compound; case; theory; remark; E_seg vs. substitutional solute in bulk Rh (E_seg < 0: segregation favored) [eV]
Mo at the Σ5 symmetric tilt grain boundary on the (210) plane with [001] tilt axis in fcc Rh; Rh substitutional site, 1.2 Å off the boundary plane, 1 solute/0.81 nm²; DFT-r2SCAN; this method missed its lab check; -0.07